At the r²SCAN level, a V_Ta^0 center (13-fold site) in Ta3Cr (space group P4/mmm, tetragonal) (32-atom cell, Cr-rich) shows a defect formation enthalpy ΔH_f of 3.9 eV.